rhombohedral indium gallium telluride InGaTe2 [R-3m, no. 166], neutral Te vacancy (V(Te)), 28-atom supercell by DFT (PBEsol) → density of states within about 0.4 eV of the Fermi level 0.412 states/eV per atom
triclinic MnSb2F12 [P-1, no. 2], ultrathin sheet, 2 monolayers by HSE06 hybrid DFT → largest spin moment on one atom 4.281 μB